First-principles data

We ran hybrid DFT (HSE06) on Cs3AuSn4 (space group P-4m2) and found that its theoretical VBM–CBM gap is 0.79 eV. When MgFe$_2$Ni$_3$Sb$_3$ (space group Imm2) is calculated with DFT (r2SCAN), the theoretical VBM–CBM gap is 0.00 eV.